the reaction cyclo[CH2CHCHCHCHCH]* → C6H6* + H* on Ru(10-11) was studied in rev-vdW-DF2 (remark: not checked against measurements), where its ΔE of reaction with adsorbates at infinite separation equals -0.80 eV.
The reaction C6H9* + H2 → hexyne + H* at a full inhibitor layer of 3-hexyne (bound by hexyne → C6H9* + ½ H2; 3.3 per nm²) on clean Mo(110) surface (1.54 nm² supercell) was studied in r²SCAN+rVV10 (remark: this method missed its lab check on layers' densities and losses; the reference surface relaxed to a lower form), where its ΔEr for forming the adsorbed products from the non-interacting reactants equals -1.22 eV, its ΔE, separated reactants → separated products equals 1.80 eV and its desorption energy E_des of the gas-phase product equals 3.02 eV.